Calculated properties

crystal, space group, system, functional, result
tetragonal Ba2RhAgN, "P4/mmm, no. 123", "nitrogen-site phosphorus (PN), substitution level 1/6", r2SCAN, density of states within about 0.4 eV of the Fermi level 0.399 states/eV per atom
Ge5Te6, C2/m, "neutral Te vacancy (site 2 of 3), 33-atom cell", LDA, density of states within about 0.4 eV of the Fermi level 0.358 states/eV per atom
orthorhombic Ta5Nb6Pd, "Immm, no. 71", "neutral tantalum monovacancy (VTa) (site 2 of 3), calculated in a cell of 24 atoms", r2SCAN, density of states within about 0.4 eV of the Fermi level 1.007 states/eV per atom
tetragonal Au14ZnIn, "P4/mmm, no. 123", "gold-site palladium (PdAu) (site 2 of 5), substitution level 1/28", PBEsol, density of states within about 0.4 eV of the Fermi level 0.324 states/eV per atom
monoclinic Ag5Al7, "P2/m, no. 10", -, r2SCAN+rVV10, density of states within about 0.4 eV of the Fermi level 0.319 states/eV per atom
monoclinic Ag4ZnCdGe2Se6Te2, "Pm, no. 6", -, r2SCAN, density of states within about 0.4 eV of the Fermi level 0.262 states/eV per atom; energy of mixing from Ag2ZnGeSe3Te and Ag2CdGeSe3Te in the Amm2 structure 1.547 meV/atom
Cu3Au-type Pt3In, -, "indium-site iron (FeIn), substitution level 1/8", PBEsol, density of states within about 0.4 eV of the Fermi level 0.689 states/eV per atom; spin polarisation near the Fermi level 2.08 %; largest spin moment on one atom 3.386 μB
orthorhombic Ca2Zn4Ga3Al, "C222, no. 21", -, r2SCAN-L, density of states within about 0.4 eV of the Fermi level 0.333 states/eV per atom
monoclinic Hf2ZrC3, "C2/m, no. 12", -, HSE06, density of states within about 0.4 eV of the Fermi level 0.103 states/eV per atom
Y3Ru3Ga8, C2/m, "neutral Ga interstitial, 28-atom cell", r2SCAN+SOC, density of states within about 0.4 eV of the Fermi level 0.457 states/eV per atom
tetragonal CdSnS2, "P4/mmm, no. 123", -, HISS, density of states within about 0.4 eV of the Fermi level 0.095 states/eV per atom
tetragonal Rh3Pt12Cu, "P4/mmm, no. 123", "platinum-site iron (FePt) (site 3 of 5), Fe doping level: 8.33%", PBEsol, density of states within about 0.4 eV of the Fermi level 1.274 states/eV per atom; spin polarisation near the Fermi level -1.13 %; net spin moment of the cell 4.224 μB; largest spin moment on one atom 3.155 μB